{"formula": "CdSbS₂Br", "sg": "C2/m", "case": "Al_Cd defect (next to 4 Br and 2 S), 1 in 6", "xc": "r²SCAN", "lattice constant a [Å]": 13.03, "lattice constant b [Å]": 4.016, "lattice constant c [Å]": 9.700, "mean distance from the doped site to its 6 nearest neighbours [Å]": 2.508, "change in volume per atom [%]": 0.087}